When monoclinic Mn$_{2}$CoIrNi$_{5}$ (Cm) is calculated with DFT (PBEsol), the formation energy is -0.01 eV per atom.
We ran DFT (PBEsol) on rhombohedral CaGa$_{2}$AsPO$_{7}$ (R3) and found that its formation energy is -1.99 eV per atom.
When tetragonal ordered Hf$_{0.5}$Ti$_{0.5}$In$_{0.5}$Al$_{0.5}$ (I4/mmm) is calculated with DFT (PBEsol), the formation energy is -0.31 eV per atom.
We ran DFT (PBEsol) on tetragonal TiPdAu (I4mm) and found that its formation energy is -0.63 eV per atom.
When orthorhombic Cu$_{2}$NiO$_{3}$ (Pmmn) is calculated with hybrid DFT (HSE06) (remark: not the ground state; doubtful: it includes the strain energy of another functional's geometry), the formation energy is -0.89 eV per atom.
When Cd2Sn2P3As (C2) is calculated with DFT (LDA) (remark: doubtful: it includes the strain energy of another functional's geometry), the formation energy is -0.08 eV per atom.
We ran MACE-MPA-0+D3(BJ) (machine-learned potential) on monoclinic Ge$_{3}$AsP$_{2}$ (C2/m) and found that its formation energy is -0.01 eV per atom.
When trigonal Y$_{2}$Cu$_{6}$Al (P-3m1) is calculated with DFT (PBEsol), the formation energy is -0.24 eV per atom.
We ran r2SCAN+SOC on monoclinic Sr$_{3}$In$_{4}$Ga$_{2}$ (C2/m) (remark: doubtful: it includes the strain energy of another functional's geometry) and found that its formation energy is -0.55 eV per atom.
When tetragonal Ta$_{4}$Ir$_{5}$Zn (P4/mmm) is calculated with DFT (PBEsol), the formation energy is -0.52 eV per atom.
We ran DFT (PBEsol) on cubic HfPdCuGa (F-43m) and found that its formation energy is -0.52 eV per atom.
When orthorhombic ordered TiMo$_{0.5}$W$_{0.5}$Ge$_{2}$Si$_{2}$ (C222) is calculated with DFT (PBEsol), the formation energy is -0.40 eV per atom.
When hexagonal LaAuGe (P-6m2) is calculated with r2SCAN+SOC (remark: doubtful: it includes the strain energy of another functional's geometry), the formation energy is -0.98 eV per atom.
When rhombohedral Ir$_{4}$Bi$_{3}$AsS$_{4}$ (R3) is calculated with DFT (PBEsol), the formation energy is -0.36 eV per atom.
When SbGaTe3 (P21/m) is calculated with r2SCAN+D3(BJ), the formation energy is -0.21 eV per atom.
When tetragonal Nb$_{4}$WGe$_{3}$ (I4/mcm) is calculated with hybrid DFT (HSE06) (remark: doubtful: it includes the strain energy of another functional's geometry), the formation energy is -0.50 eV per atom.
We ran DFT (PBEsol) on orthorhombic TaNbRu$_{3}$ (Cmcm) and found that its formation energy is -0.15 eV per atom.
We ran MS1 on trigonal Ba$_{3}$AsPO$_{2}$Se$_{6}$ (P3m1) and found that its formation energy is -1.52 eV per atom.
We ran MACE-MPA-0 (machine-learned potential) on rhombohedral V$_{2}$GaC (R3m) and found that its formation energy is -0.52 eV per atom.
We ran DFT (r2SCAN) on LaY2Sc3O9 (Cm) and found that its formation energy is -3.77 eV per atom.
We ran r2SCAN-L on tetragonal MnFeAu$_{8}$Zn$_{6}$ (I4/mmm) (remark: doubtful: it includes the strain energy of another functional's geometry) and found that its formation energy is -0.11 eV per atom.
When Fe2Pt3 (Fdd2) is calculated with DFT (r2SCAN), the formation energy is -0.24 eV per atom.
We ran DFT (LDA) on cubic Po$_{2}$SO$_{3}$ (Pn-3m) (remark: doubtful: it includes the strain energy of another functional's geometry) and found that its formation energy is -0.67 eV per atom.
When Y5Ta2O12 (C2/m) is calculated with MACE-MPA-0 (machine-learned potential), the formation energy is -3.48 eV per atom.
We ran r2SCAN+D3(BJ) on orthorhombic ordered GaP$_{0.4}$As$_{0.6}$ (Imm2) (remark: doubtful: it includes the strain energy of another functional's geometry) and found that its formation energy is -0.46 eV per atom.
When orthorhombic Ca$_{4}$CuNi (Pmn2$_{1}$) is calculated with BEEF-vdW (remark: doubtful: it includes the strain energy of another functional's geometry), the formation energy is -0.13 eV per atom.
We ran MACE-MPA-0+D3(BJ) (machine-learned potential) on α-SrSiO$_{3}$ and found that its formation energy is -3.26 eV per atom. Measurements on it find a formation enthalpy of -390.4 kcal/mol, or -3.386 eV/atom (298 K).
When orthorhombic ordered Mg$_{0.25}$Hg$_{0.75}$S$_{0.25}$Te$_{0.75}$ (Amm2) is calculated with hybrid DFT (HSE06), the formation energy is -0.42 eV per atom.
When tetragonal WCr (P4/nmm) is calculated with SevenNet-0 (machine-learned potential), the formation energy is -0.12 eV per atom.
When tetragonal Nb$_{2}$MoNi (P4/mmm) is calculated with MACE-MPA-0 (machine-learned potential), the formation energy is -0.10 eV per atom.
We ran DFT (r2SCAN) on rhombohedral InGa$_{2}$Al$_{3}$P$_{6}$ (R3) and found that its formation energy is -0.59 eV per atom.
We ran r2SCAN+SOC on tetragonal Sc$_{4}$PtIn$_{3}$ (P4/mmm) (remark: doubtful: it includes the strain energy of another functional's geometry) and found that its formation energy is -0.74 eV per atom.